orthorhombic SrAuCl (No. 62) was studied in HSE06, where its calculated minimum direct band gap equals 1.77 eV.